1. TlUOBr4 (space group C2/m, #12): r2SCAN+rVV10 energy of formation -1.8 eV/atom